Simulation summary

transition-state theory on RPBE with r2SCAN+rVV10's prefactor gives a lone Ni adatom on stepped Al(111) at the B step (triangular microfacet) (remark: the same calculation in r2SCAN+rVV10 missed its lab check on barriers; the adatom is metastable, as it's lower once it enters or rearranges the surface; the prefactor is assumed, and may be tenfold off; only a scale, as the barrier is under 3 kT) an exchange rate per path for step descent at 25 °C of 1.3e+12 s⁻¹, an exchange rate per path for step descent at 100 °C of 1.6e+12 s⁻¹, an exchange rate per path for step descent at 250 °C of 2e+12 s⁻¹ and an exchange rate per path for step descent at 400 °C of 2.2e+12 s⁻¹.